Calculated properties

formula, symmetry, case, theory, minimum distance between the two aluminum atoms [Å]
AlIn8As9, #8, mid pair, HSE, 6.062